{"formula": "ordered In0.2Al0.8P0.5Sb0.4As0.1", "sg": "Cm", "xc": "PBE", "electron band mass [mₑ]": 0.14}
{"formula": "ordered Zr0.5Ti0.5Si", "sg": "Pmn2_1", "xc": "PBEsol", "heat of formation [eV atom⁻¹]": -0.92}
{"formula": "indium antimonide", "case": "film, in (110) orientation,, about 9 Å thick", "xc": "PBE", "electron affinity (EA) [eV]": 3.76}
{"formula": "ordered Al0.5InGa0.5O3", "sg": "R3", "xc": "SevenNet-l3i5 (machine-learned potential)", "heat of formation [eV atom⁻¹]": -1.95}
{"formula": "Pb4Se3Te", "sg": "C2/m", "case": "(100) surface, 21.4 Å film", "xc": "HSEsol", "electron affinity (EA) [eV]": 4.49}
{"formula": "chromium thiophosphate", "sg": "C2/m", "case": "nanosheet, 1 layer", "xc": "rev-vdW-DF2", "heat of formation [eV atom⁻¹]": -0.47}
{"formula": "Ni6CuAgAl8", "sg": "Cmmm", "xc": "LDA", "average volume per atom [Å3/atom]": 11.9}
{"formula": "CaBaS2", "sg": "R-3m", "case": "(11-20) surface, 4.2 Å film", "xc": "PBEsol", "VBM depth below vacuum [eV]": 4.47}
{"formula": "L10 PdAu", "sg": "P4/mmm", "case": "(110) surface, 6.0 Å film", "xc": "EAM (force field)", "surface energy per unit area [J/m^2]": 1.31}
{"formula": "beta-Ge3N4", "sg": "P63/m", "case": "(0001) surface, 7.7 Å film", "xc": "MACE-MPA-0 (machine-learned potential)", "surface energy per unit area [J/m^2]": 1.77}
{"formula": "SnHgSe2", "sg": "Cm", "case": "sheet, 1 layer", "xc": "r²SCAN+D3(BJ)", "VBM depth below vacuum [eV]": 5.82}
{"formula": "Cd7S5Se2", "sg": "R3m", "case": "neutral cadmium self-interstitial (Cd_i), 42-atom cell, from the pure elements", "xc": "LDA", "remark": "doubtful: it includes the strain energy of another functional's geometry", "formation energy E_f [eV]": 1.56}
{"formula": "ordered ZrSi0.5Ge0.5O4", "sg": "I-4", "xc": "r2SCAN", "energy of mixing ΔE_mix (reference states: ZrGeO4 and ZrSiO4, both in space group I41/a) [meV atom⁻¹]": 5.735}
{"formula": "NiPtCd2Al8", "sg": "P2/m", "xc": "LDA", "density of electronic states g(E) within roughly 0.4 eV on either side of the Fermi level [states/eV per atom]": 0.314}
{"formula": "NbC", "case": "(0001) film, about 9 Å thick, with In for the outermost Nb", "xc": "PBEsol", "work function [eV]": 3.72}
{"formula": "ordered BaZr0.5Ti0.5O3", "sg": "Fm-3m", "case": "zirconium-site hafnium (HfZr), 1 in 4", "xc": "PBEsol", "cell length a [Å]": 8.137, "average distance from the dopant site to its 6 nearest neighbors [Å]": 2.085, "per-atom volume change ΔV/V0 [%]": -0.196}